With DFT (PBEsol), we obtain for LiCu3 (Pm-3m, no. 221) a ΔHf of -0.01 eV per atom.
Calculations on Ag2CdSnS4 (Pm, no. 6) (+4.5% uniaxial strain along [100], other dimensions held) with PET-OMat-S (machine-learned potential) yield a wavenumber of the lowest-lying optical phonon at the Brillouin zone centre (negative if imaginary) of 29.69 cm-1.
Calculations on Ca3GaO (Pm-3m, no. 221) (-1.6% biaxial strain in the (001) plane) with HSEsol (remark: without LO-TO splitting) yield a highest phonon wavenumber at q = 0 (without LO–TO splitting) of 340 cm-1.
Calculations on Pd2In3 (P-3m1, no. 164) (-1.2% uniaxial strain along [0001]) with r2SCAN meta-GGA (remark: doubtful: the k-mesh, or the interpolation on it, may be too coarse; without LO-TO splitting) yield a highest phonon wavenumber at q = 0 (without LO–TO splitting) of 185 cm-1.
Calculations on IrRh2Pt (I4/mmm, no. 139) with OFR2 yield a density of states N(E) averaged over approximately EF ± 0.2 eV of 1.194 states/eV per atom and an average electron speed at the Fermi level of 4.454 10⁵ m/s.
Calculations on CsBeSb (P-6m2, no. 187) with AM05 yield a ΔHf of -0.14 eV per atom.
Calculations on La2Ni2Sn (Immm) (on the lattice of La2Pd2Sn) with HISS+SOC yield a theoretical energy band gap of 0.00 eV.
With DFT (PBEsol), we obtain for Ir4Pd (I4/m, no. 87) an average volume per atom of 14.1 Å3/atom.
Calculations on MgIn3Ga2O8 (Imm2, no. 44) with r2SCAN+D4 yield a density of states N(E) averaged over approximately EF ± 0.4 eV of 0.093 states/eV per atom and a mixing enthalpy with respect to F-43m MgGa5O8 and F-43m MgIn5O8 of 18.09 meV atom⁻¹.
Calculations on In2AlPSb2 (I-4m2, no. 119) with DFT (PBEsol) yield a theoretical energy band gap of 0.20 eV.
Calculations on AlGaPN (I-4m2) with PET-OMAD-S (machine-learned potential) yield a ΔHf of 0.02 eV per atom.
Calculations on MoPt4 (I4/m, no. 87) with mBEEF yield a ΔHf of -0.32 eV per atom.
With mTASK, we obtain for LuAP (P2_1/m, no. 11) a theoretical energy band gap of 7.19 eV.
With r2SCAN meta-GGA, we obtain for YSc3Cu4 (P4/mmm) a theoretical density of 5.539 g cm⁻³, a nearest-neighbor distance averaged over all atoms of 2.817 Å, a cell parameter a of 4.652 Å, a cell length c of 6.622 Å and a Cu-site bond length averaged over the 14 nearest neighbours of 3.045 Å.
Calculations on Bi5SbWO12 (P1) (+3% biaxial strain in the (010) plane) with DFT (PBEsol) yield a wavenumber of the lowest-lying optical phonon at the Brillouin zone centre (negative if imaginary) of 53.70 cm-1, an average electronic part of the relative permittivity of 6.655 and a long-wavelength index of refraction (isotropic average) of 2.580.
With PET-OMat-S (machine-learned potential), we obtain for zinc-blende CdSe (F-43m) (-1.6% uniaxial strain along [111]) a strain energy of 1.314 meV atom⁻¹ and a σ (uniaxial, tension positive) of -0.883 GPa.
With DFT (PBEsol), we obtain for VMoN (Imma, no. 74) a λep of 0.419 and an electron MFP at 300 K of 4.765 nm.
With DFT (PBEsol), we obtain for TaMoVCrC2 (P4mm) a density of states N(E) averaged over approximately EF ± 0.2 eV of 0.523 states/eV per atom, a VRH shear modulus G of 166.8 GPa, a VRH Young's modulus of 419.0 GPa, an elastic constant C11 of 494.7 GPa, an elastic constant C12 of 243.4 GPa and an elastic constant C13 of 146.0 GPa.
With PET-OMat-S (machine-learned potential), we obtain for strontium molybdate (Cmcm, no. 63) a mean phonon thermal conductivity κph at a temperature of 300 K of 2.207 W m-1 K-1 and a Tr(κL)/3 at 300 K with zero isotopic mass variance of 2.222 W m-1 K-1. In the lab, SrMoO4 (scheelite, I41/a) shows a thermal conductivity of 0.04 W/(cm K) (single crystal, along a).
Calculations on InAlGa2TeSe3 (Cm, no. 8) with PET-MAD-S 1.6+D3(BJ) (machine-learned potential) (remark: without LO-TO splitting) yield a highest phonon wavenumber at q = 0 (without LO–TO splitting) of 377 cm-1.
Calculations on YAsO3 (R3m, no. 160) with DFT (PBEsol) yield a birefringence Δn (ne − no) of -0.088.
With PET-OMat-S (machine-learned potential), we obtain for Ag2ZnSiS4 (I-4) (+1.6% uniaxial strain along [110]) an average volume per atom of 21.4 Å3/atom.
Calculations on thallium cobalt trichloride (P6_3/mmc, no. 194) with PBEsol+SOC yield a theoretical energy band gap of 0.00 eV.
Calculations on Zn2TiGeO6 (R3, no. 146) with DFT (PBEsol) yield a total (electronic + ionic) dielectric constant of 31.1.